Q: What does PBEsol give for KHg2AlS4 in I222?
A: The cell volume per atom is 25.3 Å³/atom.

Q: What does BEEF-vdW give for RbKAuP in Ama2?
A: The electron effective mass is 0.44 m₀.

Q: What does r2SCAN give for VMoAs2 in P-3m1 (lattice fixed to that of VMoP2)?
A: The resistivity–mean free path product in the basal plane is 14.78 10⁻¹⁶ Ω m² and the ρλ figure of merit for c-axis transport is 11.30 10⁻¹⁶ Ω m².

Task: estimate the HSE06 result for Ca4La2AlInO2 in I4/mmm (remark: doubtful: the cell and its end members may not have kept one structure).
Answer: ΔH_mix relative to Ca2LaAlO (P4/mmm) and Ca2LaInO (P4/mmm) 1.077 meV atom⁻¹

Q: What does r2SCAN give for Pt2B in P4/mmm?
A: The E_f is -0.11 eV per atom.

Task: estimate the MACE-MPA-0 (machine-learned potential) result for CaBiS2Br in C2/m (under biaxial strain of +3% in the (010) plane).
Answer: energy difference ΔE with respect to the unstrained lattice 7.317 meV atom⁻¹ and direction-averaged in-plane stress σ_ip (positive for tension) 1.256 GPa

Q: What does SevenNet-l3i5+D3(BJ) (machine-learned potential) give for InAlPSb in Pmm2 (under biaxial strain of -2% in the (001) plane)?
A: The cell volume per atom is 26.6 Å³/atom.

Q: What does PBEsol give for Ru2PtCuAl4 in C222?
A: The θ_D from the mean sound velocity is 405.7 K.

Q: What does PBEsol give for Mg2TiO4 in P-3m1 (+1.5% shear strain between [1-100] and [0001])?
A: The energy difference ΔE with respect to the unstrained lattice is 0.313 meV atom⁻¹ and the shear stress is 0.596 GPa.

Q: What does r2SCAN+rVV10 give for PbTaNbO6 in Cm?
A: The ΔH_mix relative to PbNb2O6 (C2/m) and PbTa2O6 (C2/m) is -1.060 meV atom⁻¹.

Q: What does SG4 give for TaNbPt2Pd8 in C2/m?
A: The E_f is -0.44 eV per atom.

Task: estimate the PET-OMAD-S (machine-learned potential) result for Na3Sr3P2Sb in P-62m.
Answer: single-crystal elastic constant C44 29.21 GPa, VRH Poisson's ratio 0.201, speed of sound (longitudinal, polycrystalline) 4.414 km/s, polycrystalline transverse sound velocity 2.701 km/s and θ_D from the mean sound velocity 297.5 K

Task: estimate the LDA result for LaInAl2N4 in I-4.
Answer: electron effective mass 0.22 m₀

Q: What does PET-OMAD-S (machine-learned potential) give for MgHg2ZnSe4 in R3m?
A: The single-crystal elastic constant C44 is 13.36 GPa, the VRH Poisson's ratio is 0.363, the speed of sound (longitudinal, polycrystalline) is 3.362 km/s, the polycrystalline transverse sound velocity is 1.560 km/s and the θ_D from the mean sound velocity is 175.6 K.

Q: What does HSE06 give for stannite-type Ag2ZnSnS4 (under biaxial strain of +0.5% in the (110) plane) (remark: without LO-TO splitting)?
A: The maximum zone-center phonon frequency (no LO-TO splitting) is 343 cm⁻¹.

Q: What does PET-OMat-S (machine-learned potential) give for CdSc4C2S in P-6m2?
A: The compression modulus is 78 GPa.

Q: What does r2SCAN give for Ga2Al5P4Sb3 in R3m (+4.5% biaxial strain in the (11-20) plane)?
A: The strain component in the direction normal to (11-20) is -2.099 %.

Q: What does SevenNet-l3i5 (machine-learned potential) give for V2Pt3Zn in P4/mmm (-1.5% uniaxial strain along [001]) (remark: without LO-TO splitting)?
A: The maximum zone-center phonon frequency (no LO-TO splitting) is 274 cm⁻¹.

Task: estimate the MS0 result for DyCoSi in P4/nmm.
Answer: magnetic moment 1.70 Bohr magnetons per atom

Task: estimate the PBEsol result for HfSeH2 in Pmn21 (+2% strain along the [100] axis, no transverse cell relaxation) (remark: without LO-TO splitting).
Answer: maximum zone-center phonon frequency (no LO-TO splitting) 1348 cm⁻¹

Task: estimate the TPSS result for TiCr2SiC4 in P3m1 (remark: doubtful: the average over energy may be far from the value at the Fermi level itself, and can even change the other way).
Answer: average DOS within approximately ±0.2 eV of the Fermi level 0.394 states/eV per atom

Q: What does MACE-MPA-0 (machine-learned potential) give for CsKS in R-3m?
A: The G_Hill is 8.45 GPa, the Hill Young's modulus E_H is 21.38 GPa, the single-crystal elastic constant C11 is 24.72 GPa, the single-crystal elastic constant C12 is 9.62 GPa, the single-crystal elastic constant C13 is 10.88 GPa and the single-crystal elastic constant C33 is 24.33 GPa.

Task: estimate the HSE06+D3(BJ) result for Sr2SCl2 in P-3m1 (remark: without LO-TO splitting).
Answer: maximum zone-center phonon frequency (no LO-TO splitting) 231 cm⁻¹

Task: estimate the PET-OMAD-S+D3(BJ) (machine-learned potential) result for SnCl4 in I-42m.
Answer: cell volume per atom 28.3 Å³/atom

Q: What does r2SCAN give for BaSrCa2As2O in I4mm (remark: doubtful: two programs disagree under PBEsol; without LO-TO splitting)?
A: The maximum zone-center phonon frequency (no LO-TO splitting) is 347 cm⁻¹.

Task: estimate the HISS result for Sr2Zn3Al5 in P-4m2 (remark: doubtful).
Answer: average DOS within approximately ±0.2 eV of the Fermi level 0.263 states/eV per atom

Q: What does MACE-MPA-0+D3(BJ) (machine-learned potential) give for Ba3TiSe5 in I4/mcm?
A: The compression modulus is 37 GPa.

Task: estimate the HISS result for LiTe2S in Cm.
Answer: average DOS within approximately ±0.2 eV of the Fermi level 0.269 states/eV per atom and avg. Fermi velocity v_F 4.278 10⁵ m/s

Q: What does HSE06 give for In3GaAl2N6 in P3m1 (under biaxial strain of +2.4% in the (0001) plane)?
A: The cell volume per atom is 13.5 Å³/atom.

Task: estimate the HSE06 result for RbCaSbI6 in P312 ((0001) in-plane biaxial strain of +1.5%, no out-of-plane cell relaxation).
Answer: frequency of the lowest Γ-point optical mode (negative values denote imaginary frequencies) 19.11 cm⁻¹

Experimentally, unstrained CdAs2 (tetragonal, I4122) has a = 7.95, c = 4.68 Å and a density of 5.64 g/cm³.
Q: What does HSE06 give for CdAs2 in I4122 (under biaxial strain of -1.5% in the (110) plane)?
A: The a-axis length is 8.038 Å, the c-axis lattice parameter is 4.636 Å, the ρ is 5.818 g/cm³, the average nearest-neighbor distance ⟨d_NN⟩ is 2.519 Å, the shortest As–neighbor distance in the first coordination shell is 2.426 Å and the longest As bond length in the first coordination shell is 2.713 Å.

Q: What does SevenNet-l3i5 (machine-learned potential) give for SrMg2Si2 in I4/mmm (remark: without LO-TO splitting)?
A: The maximum zone-center phonon frequency (no LO-TO splitting) is 356 cm⁻¹.